First-principles data

Within r2SCAN, lanthanum tantalate (P2/c, no. 13) is found to have a specific heat at constant volume at 298 K of 0.303 J/g·K.
Within r2SCAN+rVV10, ZrSeS (P2_1/m, no. 11) (remark: without LO-TO splitting) is found to have a highest-frequency Γ mode without LO–TO splitting of 316 1/cm.